Computed values

1. ordered Hg₀.₂₅Zn₀.₇₅Se [No. 31], (100)-oriented surface, outermost layer HgZnSe₂, subsurface Se, from the bulk band edges: r2SCAN+rVV10 IP 5.70 eV
2. ordered Ga₀.₈Al₀.₂Sb [No. 160], point defect Hᵢ, in the growth that favours it most: r2SCAN+rVV10 with HSE06 band edges defect formation energy E^f for a mid-gap Fermi level 1.70 eV